Computed values

When Ca2AlVO6 (C2/m) is calculated with r2SCAN shifted to the HSE06 gap, the direct absorption edge (α = 1 μm⁻¹) is 3.03 eV, the calculated E$_{onset}$ − E$_{g}$ is 0.23 eV, the direct absorption edge (α = 10 μm⁻¹) is 3.36 eV, the direct absorption coefficient at 589 nm is 0.00 per μm and the limiting efficiency of a 0.5-micrometre-thick solar cell based on the direct absorption spectrum is 4.5 %.

We ran r2SCAN+rVV10 shifted to the HSE06 gap on C14H8F6N2 (P21/c) and found that its direct absorption edge (α = 1 μm⁻¹) is 3.11 eV, its calculated E$_{onset}$ − E$_{g}$ is 0.04 eV, its direct absorption edge (α = 10 μm⁻¹) is 3.42 eV, its direct absorption coefficient at 589 nm is 0.00 per μm and its limiting efficiency of a 0.5-micrometre-thick solar cell based on the direct absorption spectrum is 2.5 %.

When GdVO$_{3}$ (P-1) is calculated with r2SCAN+U shifted to the HSE06 gap, the direct absorption edge (α = 1 μm⁻¹) is 2.96 eV, the calculated E$_{onset}$ − E$_{g}$ is 0.07 eV, the direct absorption edge (α = 10 μm⁻¹) is 3.24 eV, the direct absorption coefficient at 589 nm is 0.00 per μm and the limiting efficiency of a 0.5-micrometre-thick solar cell based on the direct absorption spectrum is 4.6 %.

We ran r2SCAN+rVV10 shifted to the HSE06 gap on C$_{8}$H$_{10}$Cd$_{2}$N$_{4}$O$_{10}$S (P-1) and found that its direct absorption edge (α = 1 μm⁻¹) is 5.23 eV, its calculated E$_{onset}$ − E$_{g}$ is 0.05 eV, its direct absorption edge (α = 10 μm⁻¹) is 5.24 eV, its direct absorption coefficient at 589 nm is 0.00 per μm and its limiting efficiency of a 0.5-micrometre-thick solar cell based on the direct absorption spectrum is 0.0 %.